{"formula": "niobium selenide NbSe2", "sg": "P63/mmc", "case": "sheet, 4-layer stack", "xc": "DFT (LDA)", "density of states within about 0.2 eV of the Fermi level [states/eV per atom]": 0.908}
{"formula": "Ru", "sg": "Fm-3m", "case": "(001) surface, 7.5 Å film", "xc": "DFT-PBE", "density of states within about 0.2 eV of the Fermi level [states/eV per atom]": 1.488}
{"formula": "ordered Ga0.25Al0.75As", "sg": "P-3m1", "case": "(11-20)-oriented surface, 7.5 Å thick film", "xc": "DFT-r2SCAN", "density of states within about 0.2 eV of the Fermi level [states/eV per atom]": 0.290}
{"formula": "niobium oxide NbO2", "sg": "P63/mmc", "case": "sheet, 3-layer stack", "xc": "PBE+D3(BJ)", "density of states within about 0.2 eV of the Fermi level [states/eV per atom]": 0.775}
{"formula": "intermetallic CoCu", "sg": "P-6m2", "case": "(11-20)-oriented surface, 8.6 Å thick film", "xc": "PW91", "density of states within about 0.2 eV of the Fermi level [states/eV per atom]": 1.084, "largest spin moment on one atom [μB]": 1.726}
{"formula": "hcp Cu", "case": "(10-11)-oriented surface, 7.9 Å thick film", "xc": "SCAN", "density of states within about 0.2 eV of the Fermi level [states/eV per atom]": 0.329}
{"formula": "vanadium molybdenum germanide VMoGe4", "sg": "P21/m", "case": "(010)-oriented surface, 5.2 Å thick film", "xc": "DFT-PBEsol", "density of states within about 0.2 eV of the Fermi level [states/eV per atom]": 0.938}
{"formula": "intermetallic Sc2Al", "sg": "P63/mmc", "xc": "DFT-PBEsol", "density of states within about 0.2 eV of the Fermi level [states/eV per atom]": 1.245}
{"formula": "NiFe", "sg": "R-3m", "case": "(10-10) surface, 5.8 Å film", "xc": "DFT-PBE", "density of states within about 0.2 eV of the Fermi level [states/eV per atom]": 1.171, "spin polarisation near the Fermi level [%]": -73.25, "largest spin moment on one atom [μB]": 2.904}
{"formula": "cobalt nickel silicide CoNi2Si6", "sg": "I4/mmm", "xc": "DFT-PBE", "density of states within about 0.2 eV of the Fermi level [states/eV per atom]": 0.164}
{"formula": "Co2CuAl", "case": "(001) film, about 8 Å thick (on the ordered crystal's own axes)", "xc": "DFT-r2SCAN", "density of states within about 0.2 eV of the Fermi level [states/eV per atom]": 0.584, "spin polarisation near the Fermi level [%]": -38.81, "largest spin moment on one atom [μB]": 1.863}
{"formula": "alpha-BiLi", "xc": "DFT-PBEsol", "density of states within about 0.2 eV of the Fermi level [states/eV per atom]": 0.320, "mean Fermi velocity [10⁵ m/s]": 13.60}
{"formula": "L12 Fe3Ni", "sg": "Pm-3m", "case": "(111) surface, 6.0 Å film", "xc": "DFT-PBEsol", "density of states within about 0.2 eV of the Fermi level [states/eV per atom]": 1.179}
{"formula": "α-O4Sr2V", "case": "(001)-oriented surface, 12.8 Å thick film", "xc": "revPBE", "density of states within about 0.2 eV of the Fermi level [states/eV per atom]": 0.386, "spin polarisation near the Fermi level [%]": 86.85, "largest spin moment on one atom [μB]": 0.805}
{"formula": "intermetallic CoAg", "sg": "R-3m", "case": "(10-10)-oriented surface, 6.3 Å thick film", "xc": "DFT (LDA)", "density of states within about 0.2 eV of the Fermi level [states/eV per atom]": 1.295, "spin polarisation near the Fermi level [%]": -73.54, "largest spin moment on one atom [μB]": 1.847}
{"formula": "ruthenium boride Ru2B3", "sg": "P63/mmc", "case": "(10-10)-oriented surface, 10.0 Å thick film", "xc": "r2SCAN+D3(BJ)-ATM", "density of states within about 0.2 eV of the Fermi level [states/eV per atom]": 0.316}
{"formula": "intermetallic RuIr", "sg": "P-6m2", "case": "(11-20)-oriented surface, 5.4 Å thick film", "xc": "DFT (LDA)", "density of states within about 0.2 eV of the Fermi level [states/eV per atom]": 1.587}
{"formula": "intermetallic Hg2In", "sg": "I4/mmm", "xc": "PBE+D3", "density of states within about 0.2 eV of the Fermi level [states/eV per atom]": 0.374, "mean Fermi velocity [10⁵ m/s]": 11.87}
{"formula": "ordered W0.5Mo0.5Si2", "case": "(100) film, ~8 Å thick ({001} of the parent tetragonal lattice), outermost Si replaced by Ge", "xc": "DFT-PBEsol", "density of states within about 0.2 eV of the Fermi level [states/eV per atom]": 0.591}
{"formula": "intermetallic ScPdZn", "sg": "Cmcm", "xc": "DFT-PBEsol", "density of states within about 0.2 eV of the Fermi level [states/eV per atom]": 0.593}
{"formula": "CrB-type NiZr", "case": "(001)-oriented surface, 6.0 Å thick film", "xc": "DFT-PBE", "density of states within about 0.2 eV of the Fermi level [states/eV per atom]": 1.107}
{"formula": "FeCoNi2B2", "sg": "Fmm2", "case": "(110) surface, 5.4 Å film", "xc": "DFT (LDA)", "density of states within about 0.2 eV of the Fermi level [states/eV per atom]": 0.982, "spin polarisation near the Fermi level [%]": -46.33, "largest spin moment on one atom [μB]": 2.691}
{"formula": "1T-NiTe2", "sg": "P-3m1", "case": "(10-10)-oriented surface, 10.0 Å thick film", "xc": "DFT-PBE", "density of states within about 0.2 eV of the Fermi level [states/eV per atom]": 0.539}
{"formula": "TiAl", "sg": "C2/m", "case": "(001) surface, 13.0 Å film", "xc": "DFT (LDA)", "density of states within about 0.2 eV of the Fermi level [states/eV per atom]": 0.884}